[r²SCAN+rVV10] B3-type AlN with cation-site occupancies of 16.7% Ca and 16.7% Si, zero pressure, one Al32Ca8Si8N48 SQS: average volume per cation = 22.28 Å³
[rev-vdW-DF2 on r²SCAN+rVV10 geometries] a-SiBCN containing 8 at.% H (Si28B24N54C8H10 cell), one He atom (remark: not checked against measurements; the glass is a bond-switching model): solution energy E_sol at the lowest-energy site (gas-phase reference, negative = bound, median over 5 simulation cells) = -0.06 eV
[LAK on r²SCAN geometries] a-InGaZnO4 at a low density of 5.24 g/cm³, O atom (bonded to 2 In and 1 Zn; to 2 In, 1 Ga and 1 Zn without the defect; 3.57 Å from the defect) at interstitial H (charge +1; as a hydroxyl; nearest metals Ga at 2.4 Å, Zn at 2.4 Å, In at 3.1 Å, Ga at 3.3 Å and Ga at 3.3 Å) (remark: such values missed their lab check; a learned potential made the glass): ¹⁷O quadrupolar coupling constant C_Q = 4.58 MHz
[rev-vdW-DF2//r²SCAN+rVV10] amorphous Al2O3 slab with an areal density of 7.2 OH per nm², etch step *Al + *OH + HF(g) + H2O(g) → *Al-F + H2O(g) + H2O(g) (HF turning OH into H2O, with H2O as the proton's relay), 1.11 nm² supercell (remark: not checked against measurements; a better way to the gas may need less; a lower path may exist; one patch of a glass that a learned potential made; the surface is metastable, as it has a lower form): overall barrier including desorption (largest rise from any state to a later one) = 1.02 eV